Computed values

Calculations on fluorite-type PtAl2 [Fm-3m] with GGA-PBE yield a density of states within about 0.2 eV of the Fermi energy of 0.391 states/eV per atom, an average v_F of 9.931 10⁵ m/s, a G_VRH of 40.71 GPa, an aggregate Young's modulus Y (VRH) of 110.6 GPa, an elastic stiffness constant C11 of 175.2 GPa and an elastic stiffness constant C12 of 107.2 GPa.
Calculations on LuTaYZr [Pmm2, orthorhombic] (-2.25% biaxial strain in the (001) plane) with SevenNet-l3i5 (machine-learned potential) yield a strain energy of 10.17 meV/atom and a mean in-plane stress (negative in compression) of -2.939 GPa.
With EAM (force field), we obtain for CoCu [Pmmn, orthorhombic] a mean atomic volume of 11 Å3/atom.
With GGA-PBE, we obtain for Ge2SSe [R-3m, rhombohedral] a G_VRH of 46.03 GPa, an aggregate Young's modulus Y (VRH) of 110.2 GPa, an elastic stiffness constant C11 of 118.2 GPa, an elastic stiffness constant C12 of 25.51 GPa, an elastic stiffness constant C13 of 38.63 GPa and an elastic stiffness constant C33 of 103.6 GPa.
Calculations on CrMoN2 [P6_3/mmc, hexagonal] (+3.6% biaxial strain in the (0001) plane) with r²SCAN yield a mean atomic volume of 9 Å3/atom.
With r²SCAN, we obtain for Ge2InScTe5 [P3m1, trigonal] (remark: doubtful) a density of states within about 0.2 eV of the Fermi energy of 0.091 states/eV per atom.
With PBE+D3(BJ), we obtain for MoNb2S8W [Pmm2, orthorhombic] a lowest ω_opt(Γ) (< 0 if imaginary) of 26.64 cm^-1.
With revTPSS, we obtain for Co4MnNi3 [P-4m2, tetragonal] a net magnetic moment μ of 1.5 μ_B/atom.
Calculations on Ge3Ni3Si2Y2 [Ibam, orthorhombic] with GGA-PBE yield a formation enthalpy of -0.7 eV atom⁻¹.
Calculations on AsO8PV2 [I-4, tetragonal] with GGA-PBEsol yield a mean atomic volume of 18 Å3/atom.
With PET-OMat-S (machine-learned potential), we obtain for CNNb2 [R-3m, rhombohedral] (+1.5% biaxial strain in the (10-10) plane, other dimensions held) a strain energy of 10.19 meV/atom and a mean in-plane stress (negative in compression) of 9.118 GPa.
Calculations on a 2D sheet of TaSe2 (tantalum diselenide) with WC yield a workfunction of 4.8 eV.
Calculations on ZnSnO3 (zinc metastannate) [Pnma, orthorhombic] (on the lattice of CdSnO3) with GLLB-SC yield an electron band mass of 0.23 m_0.
With GGA-PBEsol, we obtain for BGeLiO4 [I-4, tetragonal] (-2.4% biaxial strain in the (001) plane) a lowest ω_opt(Γ) (< 0 if imaginary) of 230.8 cm^-1.
Calculations on AuBiH4 [Cmmm, orthorhombic] with LAK yield a density of states within about 0.2 eV of the Fermi energy of 0.185 states/eV per atom.
With r²SCAN, we obtain for L12 PtAu3 [Pm-3m] (remark: doubtful) a density of states within about 0.2 eV of the Fermi energy of 0.370 states/eV per atom.
Calculations on a 2D sheet of GeSSe (on the lattice of SnSSe) with GGA-PBE yield a calculated band gap of 0.5 eV.
With GGA-PBE, we obtain for a 2D sheet of HfS2 (hafnium disulphide) (-1% uniaxial strain along a shortest lattice vector) an electron affinity of 5.1 eV.
With GGA-PBE, we obtain for Co2Ni2Pd [R-3m, rhombohedral] (-1% biaxial strain in the (0001) plane) a net magnetic moment μ of 1.0 μ_B/atom.
Calculations on Hf2V [P-3m1] (+2% biaxial strain in the (0001) plane) with PW91 yield a density of states within about 0.2 eV of the Fermi energy of 1.046 states/eV per atom.
With GGA-PBE, we obtain for Cd2SSe [R3m, rhombohedral] (+1% biaxial strain in the (0001) plane) an ε_⊥ (normal to the (0001) plane) of -0.828 %.
With GGA-PBE, we obtain for Nd4Ni13B4 [Cmmm] a formation enthalpy of -0.3 eV atom⁻¹.
With PBE+U, we obtain for Co3Eu3Ga [Cmcm, orthorhombic] a formation enthalpy of 0.0 eV atom⁻¹.
With r²SCAN, we obtain for CrCuF6Sr [P-31c, trigonal] a net magnetic moment μ of 0.3 μ_B/atom.